DFT results

PBE gives Ba$_{2}$TlO (Cmme, no. 67) a magnetic moment per atom of 0.00 μ_B/atom.
PBE predicts that LuNi4P2 (P42/mnm) has a magnetic moment per atom of 0.00 μ_B/atom.
HSE06 predicts that matlockite-type SrBrF (P4/nmm) has a magnetic moment per atom of 0.00 μ_B/atom.
HSEsol predicts that Ra$_{2}$SbBr (R$\bar{3}$m, no. 166) has a magnetic moment per atom of 0.00 μ_B/atom.
r2SCANh predicts that La2Y2N2Te3 (C2/m) has a magnetic moment per atom of 0.00 μ_B/atom.
r2SCAN+D4 predicts that P$_{8}$O$_{15}$ (R3, no. 146) has a magnetic moment per atom of 0.00 μ_B/atom.
HSE06 predicts that AcOF (P4/nmm, no. 129) has a magnetic moment per atom of 0.00 μ_B/atom.
r2SCAN predicts that GdIr (Cmcm, no. 63) (remark: the magnetic order is undecided) has a magnetic moment per atom of 0.00 μ_B/atom.
r2SCAN+rVV10 predicts that MnThI$_{6}$ (R3, no. 146) has a magnetic moment per atom of 0.00 μ_B/atom.
PBE predicts that NbCoGe (Pnma, no. 62) has a magnetic moment per atom of 0.00 μ_B/atom.
PBE predicts that K2CdO2 (I4/mmm) has a magnetic moment per atom of 0.00 μ_B/atom.
HSE06 predicts that Lu$_{2}$Cd$_{2}$O$_{5}$ (Cmcm, no. 63) has a magnetic moment per atom of 0.00 μ_B/atom.